First-principles data

With r²SCAN+rVV10, we obtain for the reaction O-H* + SiH3Me → O-SiH2Me* + H2 (first ligand exchange) on monoclinic HfO2(-111) hydroxylated to 2.3 terminal OH/nm² and 2.3 bridging OH/nm² (1.31 nm² cell) (remark: not checked against measurements) an adsorption energy prior to reaction (negative values indicate binding) of -0.64 eV, a reaction energy from separated reactants to separated products of -1.07 eV, a ΔE_rxn (separated reactants → separated products, best site found) of -1.39 eV, a reaction energy from isolated reactants to adsorbed products (before desorption) of -1.28 eV and an E_des of the gas-phase product of 0.22 eV.

With r²SCAN+rVV10, we obtain for the etch step *Al + *NH + HF(g) + NH3(g) → *Al-F + *NH-H + NH3(g) (HF splitting its H-F bond over Al and NH, with NH3 as the proton's relay) on slab of AlN(10-10) with one NH2 adsorbed at each top-layer Al site and one H at each top-layer N site (0.93 nm² cell) (remark: not checked against measurements; a barrierless path may exist; a higher saddle may lie on the way; other bonds change too; the saddle covers only a later part of the step; the saddle covers only part of the step) a reverse barrier from an intermediate of 0.59 eV.

Calculations on gaseous GaCl2(OSiMe3) (name: dichloro(trimethylsiloxo)gallium) with G0W0@ωB97X-D3(BJ)//ωB97X-D3(BJ) (remark: not checked against measurements) yield an ionisation energy of occupied level 20, counted from the highest, degenerate levels grouped of 30.3 eV.

Calculations on a vacant O site near the interface of orthorhombic-phase HfO2(100) on amorphous SiO2 (4.5 Å into the orthorhombic HfO2 from interface 1, at a site bonded to 3 Hf) with HISS (remark: one site in one model; a metastable level in HSE06; the same calculation in HSE06 missed its lab check) yield a defect charge transition energy (0/-1) above the valence band edge of orthorhombic HfO2 of 6.27 eV and a defect charge transition energy (-1/-2) above the valence band edge of orthorhombic HfO2 of 5.96 eV.

With r²SCAN on HSE06 geometries, we obtain for the N_i-Fe_Ga complex in wurtzite GaN (charge +2, spin 2, about C1 symmetry, nucleus: Ga with 4 N at 1.93 to 1.97 Å, 3.19 Å from the atom with the most spin) (remark: may be spin-contaminated) a ⁶⁹Ga nuclear quadrupole coupling eQV_zz/h of 7.94 MHz and an atomic spin population (Voronoi partitioning) of 0.009 electrons.

With RPBE//rev-vdW-DF2, we obtain for the reaction Rh(CH2CHCH2)(CO)* → Rh(CH2CHCH2)* + CO* on Si-terminated MnP-type RhSi(011) (axes b < a < c) precovered with 6.3 Cl per nm² (1.58 nm² cell) (remark: the barrier may be far too high, as the path may not begin at the reactant's lowest pose) an intrinsic activation energy of the surface step, from the adsorbed reactant of 0.98 eV and a reverse activation energy relative to the separately adsorbed products of 1.21 eV.

Calculations on interstitial H in amorphous In-Ga-Sn oxide (In:Ga:Sn = 1:1:1) (mean over sites) with DD-PBE0 (remark: a learned potential made the glass; leaves out levels buried in the valence band, so may be too shallow) yield an occupied Kohn-Sham level of H relative to the CBM, charge state -1 of -2.71 eV.

With r²SCAN-D4//ωB97X-D3(BJ), we obtain for the gas-phase dissociative ionization e⁻ + BMe2(NC4H8) → BMe(NC4H8) + CH3⁺ + 2 e⁻ (ligand: pyrrolidino) (remark: not checked against measurements) a thermochemical onset at 0 K of 14.20 eV.

Calculations on the Si_i-B_Si complex in Si-I (net spin 1 μB at charge 0 and 0 μB at charge -1) with HISS + one-dimensional multiphonon theory with HSE06 coupling (remark: one charge is never the lowest (negative U); from an extrapolated curve; other routes probably dominate; such values missed their lab check badly, and real capture can be far faster) yield a direct multiphonon-emission cross section for valence-band hole capture at 300 K, q = -1 of 9.2e-22 cm².

Calculations on the reaction 1/3 [CuCl]3(g) + 1/2 CH3CH(CH3)OH(g) → Cu(s) + 1/2 CH3C(CH3)O(g) + HCl(g) with optB88-vdW//rev-vdW-DF2 (remark: this method missed its lab check, putting depositions too far uphill) yield a ΔEel for the reaction of 0.17 eV, a reaction free energy ΔG(T = 200 °C, pi = 1 bar for each gas) of -0.36 eV, a reaction free energy ΔG(T = 300 °C, pi = 1 bar for each gas) of -0.45 eV and a reaction free energy ΔG(T = 400 °C, pi = 1 bar for each gas) of -0.54 eV.

Calculations on interstitial F in amorphous In-Ga-Zn oxide (In:Ga:Zn = 1:2:1) (Fermi level at the conduction band minimum, against ½F2) with HSE06 (relaxed in HSE06) (remark: a learned potential made the glass; not checked against measurements) yield a site-to-site standard deviation of the formation energy in charge state -1 of 0.25 eV.

With r²SCAN+rVV10, we obtain for a single Y adatom on the W(110) surface (remark: this method missed its lab check on barriers) an activation energy for adatom hopping along the easiest direction of 0.286 eV.

Calculations on a free-standing (101) slab of tetragonal (P42/nmc) Hf0.5Zr0.5O2 with 6 cation layers (indexed on a 3.6 × 3.6 × 5.2 Å cell, Hf and Zr in alternate planes, bare, doped with 1 Y for Hf and 1 interstitial H per 45 Å² cell, dopants in the outermost cation layer) with one-shot HSE06 on r²SCAN+rVV10 orbitals and geometries (remark: not checked against measurements; the k-mesh can miss a band edge) yield an IE (dopant-side face) of 6.55 eV, an ionisation potential of the surface furthest from the dopants of 7.89 eV, an EEA at the dopant-side face of 0.93 eV, an electron affinity χ on the far side of the film of 2.28 eV and a calculated band gap Eg (counting any surface states) of 5.61 eV.

With DFT-LDA, we obtain for rock salt AlN with In on 8.33% of the cation sites and La on 8.33% of the cation sites (stress-free, one quasi-random Al40In4La4N48 cell) (remark: the same calculation in r2SCAN+rVV10 missed its lab check) an energy relative to the wurtzite phase of 405.9 meV per formula unit.

Calculations on an ordinary near-interface As–As bond in Al2O3/GaAs(001) (As-terminated substrate) (1.0 Å into the GaAs from interface 1, the upper As-terminated (001) face of GaAs against Al2O3, at a site bonded to 1 As + 2 Ga) with HISS (remark: one site in one model; shallow levels aren't counted) yield a defect charge q stable over the whole GaAs bandgap of 0.00 e.

Calculations on the aqueous oxidation of the Cd-Se bond of Cd(OH)(H2O)2-SeH (a cluster model of CdSe) by Br2 (3 further explicit waters, etchant at 1 mol/L, multistep oxidation) with ωB97M-V/SMD//B3LYP-D4 (remark: this method missed its lab check; rough, as its top isn't a saddle; the metal has fewer neighbors than in many solids, so may react far more easily than its film; the metal may hold too few waters; ωB97M-V's barriers on metals are below measured ones) yield a Δ‡G at 25 °C (greatest increase from the reactants or any preceding local minimum) of 11.3 kJ/mol and a log10 k (Eyring, per bond, k in s⁻¹, 25 °C, 1 M etchant) of 10.8.

Calculations on the reaction SiH3* → SiH2* + H* (decomposition of an adsorbed fragment; the group's H moves to a surface P atom that is three or more bonds from its site, and its Si atom bonds to a surface In atom that is two bonds from its site) at two bonded surface atoms (In-SiH3 and P-H) on otherwise clean InP(110) surface (1.47 nm² cell) with r²SCAN+rVV10 yield a d(H–P) at the TS (bond formed) of 1.70 Å, a d(Si–In) at the TS (bond formed) of 3.12 Å, a R(Si-H) in the transition-state geometry, bond broken of 1.85 Å and a lower bound on the imaginary frequency of the transition state of 798 cm-1.

Calculations on the H_i-Sn_Ge complex in diamond-cubic Ge (Fd-3m) (at the measured lattice, charge 0, spin 1/2, about C3v symmetry, nucleus: Ge with 4 Ge at 2.45 Å, 6.26 Å from the atom with the most spin, mean of 3 alike) with DD-PBE0 on HSE06 geometries (remark: this charge is never the stable one; sensitive to the k-mesh; the isotropic part lacks core polarization) yield an isotropic ⁷³Ge hyperfine constant of -5.35 MHz and a uniaxial part (A∥ − A_iso)/2 of the Ge-73 hyperfine tensor of -0.66 MHz.

With rev-vdW-DF2, we obtain for the band of the Ir-C stretch of CH2 bonded to C and Ir (mixed with the skeletal bend at CH2 bonded to two C; one mode per cell) at the reacting site after the step Ru(EtCp)2 → C14H17Ru* + H* (Ru(EtCp)2 dissociates at a C-H bond of an ethyl's CH3) on bare Ir(111) (1.0 nm² cell) (remark: such values missed their lab check in r2SCAN+rVV10; the product may have lower forms) an ω_harm of 461 cm-1.

Calculations on the band of the W-C stretch of C bonded to O and W (mixed with the skeletal bend at C bonded to O and W; 2 modes per cell) at the reacting site after the step W(CO)6 → W(CO)5* + CO* on bare Mo(110) (1.1 nm² cell) with rev-vdW-DF2 (remark: the product may have lower forms) yield a ⟨d⟩ of the stretching bonds of 2.044 Å.

With PW6B95-D3(BJ)//ωB97X-D3(BJ), we obtain for the gas-phase reaction Pt(CH3)2(CO)2 + CH3OH → Pt(CH3O)(CH3)(CO)2 + CH4 (remark: the same calculation in ωB97M-V missed its lab check on activation energies) a H(TS) − H(separated reactants) at 298 K on the singlet (S = 0) surface of 163.4 kJ/mol.

Calculations on a shorted capacitor of polar (Pca21) Hf0.5Zr0.5O2 (111) between Ir(111) electrodes (10 cation planes thick, ordered alloy, fcc Ir strained to fit the film, abrupt single-domain model, polarization counted from cubic fluorite) with LDA on r²SCAN+rVV10 geometries (remark: not checked against measurements) yield an E⊥ in the film (normal to the film plane, negative if opposing P) of 0.5 MV/cm.

With HSE, we obtain for the O_i-Hf_Si complex in β-N4Si3 (net spin 1 μB at charge -1 and 0 μB at charge -2, in a metastable form at charge -2) (remark: one charge is never the lowest (negative U)) a charge-state transition level (−1/−2) referenced to the VBM of 2.31 eV and a charge-state transition level (−1/−2) under the CBM of 3.46 eV.

Calculations on the reaction HfCl3* → HfCl2* + Cl* (further dissociation; following HfCl4 → HfCl3* + Cl*; the grafted Hf is bonded to one N of the surface) on bare cubic TaN(100), distorted (1.54 nm² cell) with r²SCAN+rVV10 (remark: not checked against measurements; the ideal slab's distortion is peculiar to this cell) yield an activation energy for the back reaction of 0.03 eV.

With BEEF-vdW on rev-vdW-DF2 geometries, we obtain for an ordered monolayer of the carboxylic acid C9H18O2 (R-COOH → RCOO* + H*, R = octyl, H* on a surface anion) on Al2O3(1-102) (α phase, clean surface) (4.11 molecules per nm², 1 per cell) (remark: this kind of calculation missed its lab check; such changes were mostly too negative) a coating-induced vacuum level shift without band bending of -1.36 eV.

With rev-vdW-DF2, we obtain for an antiparallel bilayer of H-WTe2 on HfS2 in AbC BaB stacking (sites lettered from the bottom, anions in capitals, strained to a common lattice) (remark: not checked against measurements; rough, as the gap is nearly or fully closed) an energy of the valence band top measured from the vacuum level above of -4.952 eV and a CBM energy referenced to the top-surface vacuum level of -4.997 eV.

Calculations on a 3-layer stack of WSi2N4 in AbBcBbA BcCaCcB AbBcBbA stacking (sites lettered from the bottom, anions in capitals) with rev-vdW-DF2 (remark: not checked against measurements; this method probably binds layers somewhat too strongly) yield an areal binding energy per interlayer interface of 23.54 meV/Å^2.

Calculations on sodium interstitial in amorphous Ru70Ta30 (relaxed from the largest voids, mean over sites) with PBEsol on r²SCAN geometries (remark: the same calculation in r2SCAN missed its lab check; a learned potential made the glass; some hops end in hardly any well; a lower path may be missing; single hops understate the barrier to diffusion) yield a minimum single-hop barrier of 1.90 eV.

Calculations on a free-standing 0.82 nm diameter [0001] nanowire of Al3Ir (P63/mmc) (27 atoms per repeat, as Al20Ir7) with PBEsol on rescaled r²SCAN geometries (remark: not checked against measurements; partly reconstructed from the ideal cut) yield a per-atom excess energy E_exc vs. bulk (0 K, extra atoms vs. Ir metal) of 0.777 eV/atom and an excess energy per unit nominal surface area at 0 K with metallic iridium as the reference for surplus atoms of 1.68 J m⁻².

With HSE06 on r²SCAN geometries, we obtain for an In atom (bonded to 6 O; 3.05 Å from the defect) at an O vacancy (charge +2; the missing O was bonded to 4 Zn; nearest metals Zn at 1.7 Å, Zn at 2.4 Å, Zn at 2.7 Å, Zn at 2.9 Å and In at 3.1 Å) in amorphous In-Zn oxide (In:Zn = 1:5) (remark: such values missed their lab check, which had only other elements; a learned potential made the glass; includes a lasting rearrangement of the glass) a ¹¹⁵In quadrupolar coupling constant C_Q of 124 MHz.

With HISS, we obtain for interstitial N near the interface of SiO2 on Si3N4 (5.6 Å into the amorphous SiO2 from interface 1, bonded to 1 O + 1 Si at charge 0, bonded to 1 O + 2 Si at charge -1) (remark: one site in one model; shallow levels aren't counted) a stable charge state at the VBM of amorphous Si3N4 of 0.00 e and a most stable charge state when EF lies at the CBM of a-Si3N4 of -1 e.

With rev-vdW-DF2, we obtain for CH3CH2OH adsorbed on Ru(0001) precovered with 1.3 dmbd per nm² (1.59 nm² cell, dmbd: 2,3-dimethylbutadiene) a q_Bader(ads) of -0.03 e, an adsorption-induced work function change of -0.28 eV and a highest harmonic vibrational frequency of the adsorbate of 3364 cm-1.